Computed values

| formula | symmetry | functional | remark | result |
|---|---|---|---|---|
| WOI4 | I4/m, No. 87 | vdW-DF2 | - | lowest optical phonon at the zone centre (negative if imaginary) 44.16 cm⁻¹ |
| ZrAuIn | P-6m2 | PET-OMAD-S (machine-learned potential) | - | formation energy -0.46 eV/atom |
| SrZnO2 (strontium zinc oxide) | R-3m, No. 166 | HSE06 | - | lattice constant a 3.827 Å; lattice constant c 18.01 Å; density 4.033 g/cm³; mean distance to the nearest neighbour 1.950 Å |
| Sc3N | P63/mcm | HSE12 | - | density of states within about 0.2 eV of the Fermi level 0.781 states/eV per atom |
| K2SiCl6 | Fm-3m, No. 225 | r2SCAN | without LO-TO splitting | highest zone-center phonon frequency 412 cm-1 |
| PbGe2Si5 | Pmm2 | MVS | - | computed band gap 0.35 eV |
| Co3ScB2 | P6/mmm, No. 191 | HSE06 | - | computed band gap 0.00 eV |
| GaZr3 | Pm-3n, No. 223 | MACE-MPA-0 (machine-learned potential) | - | bulk modulus 100 GPa |